Simulation summary

harmonic transition-state theory on rev-vdW-DF2 gives the reaction Ru(EtCp)(dmpd)* → Ru(EtCp)* + dmpd* on Ru(10-15) precovered with 5.9 CO per nm² (1.69 nm² cell, dmpd: 2,4-dimethylpentadienyl) (remark: this method missed its lab check on clean surfaces' barriers; the barrier may be too high, as the path starts above the reactants' lowest state; only an estimate, as no saddle converged; may be too fast, as any rise to the separated fragments isn't counted) a log10 k_fwd (s⁻¹) at 200 °C of 6.4, a log10 k_fwd (s⁻¹) at 300 °C of 7.7 and a log10 k_fwd (s⁻¹) at 400 °C of 8.6. harmonic transition-state theory on optB88-vdW//rev-vdW-DF2 predicts that the reaction MoO2F2* → MoO2F* + F* on Mo(110) precovered with 10.7 F per nm² (1.12 nm² cell) (remark: the same calculation in rev-vdW-DF2 missed its lab check on clean surfaces' barriers; the layer rearranges into a higher form than its reference, and a lower one may exist; the layer has a lower arrangement that the search missed; the saddle has no imaginary mode on a rigid slab; an earlier saddle may be higher; may be too fast, as any rise to the separated fragments isn't counted) has a log10 k_fwd (s⁻¹) at 200 °C of 11.2, a log10 k_fwd (s⁻¹) at 300 °C of 11.4 and a log10 k_fwd (s⁻¹) at 400 °C of 11.5. harmonic transition-state theory on r²SCAN+rVV10//rev-vdW-DF2 gives the reaction Ir(MeCp)(cod)* + O* → Ir(cod)* + cyclo[C(CH3)(O)CHCHCHCH]* on Ir(111) precovered with 7.4 O per nm² (1.61 nm² cell, cod: 1,5-cyclooctadiene) (remark: the same calculation in rev-vdW-DF2 missed its lab check on clean surfaces' barriers; includes a transfer of charge that depends on the cell, and is probably overstated; the barrier may be too high, as the path starts above the reactants' lowest state; the path may rise further; only an estimate, as no saddle converged; may be too fast, as any rise to the separated fragments isn't counted) a log10 of the forward rate constant in site⁻¹ s⁻¹ at 200 °C and unit coverages of -16.4, a log10 of the forward rate constant in site⁻¹ s⁻¹ at 300 °C and unit coverages of -11.3 and a log10 of the forward rate constant in site⁻¹ s⁻¹ at 400 °C and unit coverages of -7.6. harmonic transition-state theory on r²SCAN+rVV10//rev-vdW-DF2 gives the decomposition of *CH3OH to *CH3 and *OH on CO-modified Rh(211) (CO coverage 9.4 nm⁻²) (slab area 1.07 × 10⁻¹⁴ cm² per cell) (remark: the same calculation in rev-vdW-DF2 missed its lab check on clean surfaces' barriers; the slab's lower magnetic state isn't used) a log10 k_fwd (s⁻¹) at 200 °C of -7.6, a log10 k_fwd (s⁻¹) at 300 °C of -4.1, a log10 k_fwd (s⁻¹) at 400 °C of -1.6 and a log10 of the reactive uptake coefficient at 300 °C, excluding site blocking by the layer of -13.0. harmonic transition-state theory on r²SCAN+rVV10//rev-vdW-DF2 predicts that the reaction Ru(chd)(CO)3* → Ru(cyclo[CH2CHCHCHCHCH])(CO)3* + H* on Al-terminated RuAl(100) precovered with 6.2 CH3 per nm² (1.61 nm² cell, chd: 1,3-cyclohexadiene) (remark: the same calculation in rev-vdW-DF2 missed its lab check on clean surfaces' barriers; the barrier may be too high, as the path starts above the reactants' lowest state; may be too fast, as any rise to the separated fragments isn't counted) has a log10 k_fwd (s⁻¹) at 200 °C of -11.8, a log10 k_fwd (s⁻¹) at 300 °C of -7.9, a log10 k_fwd (s⁻¹) at 400 °C of -5.1 and a log10 of the reactive uptake coefficient at 300 °C, excluding site blocking by the layer of -19.1.